We ran PET-OMAD-S (machine-learned potential) on Au$_{2}$BaHfSe$_{4}$ (I222) and found that its average volume per atom is 27.3 A^3/atom.

When NiSi$_{4}$Ta$_{2}$Ti (Pm) is calculated with HSE06 hybrid DFT, the calculated E$_{gap}$ is 0.00 eV.

When Cu$_{2}$HfRb$_{2}$Te$_{4}$ (C2/m) is calculated with DFT (PBEsol), the formation energy is -0.69 eV per atom.

We ran MEAM (force field) on B20 PtAl (P213) (+0.5% uniaxial strain along [110]) and found that its energy difference ΔE with respect to the unstrained lattice is 0.197 meV/atom and its uniaxial stress (+ tensile, − compressive) is 0.859 GPa.

When As$_{2}$MnSe$_{2}$ (P-3m1) is calculated with vdW-DF-cx, the net spin moment is 0.48 Bohr magnetons per atom.

When AlAsInP (Pmm2) is calculated with QSGW, the calculated E$_{gap}$ is 2.13 eV.

When C$_{4}$Ta$_{4}$V (I4/m) is calculated with MACE-MPA-0 (machine-learned potential), the lowest zone-center optical phonon frequency (negative if imaginary) is 81.42 cm⁻¹.

When InSbSeTe$_{2}$ (R-3m) (ordered R-3m structure with 33% unlike-atom pairs) is calculated with PET-OMat-S (machine-learned potential) (remark: doubtful: it includes the strain energy of another functional's geometry), the formation energy is -0.24 eV per atom.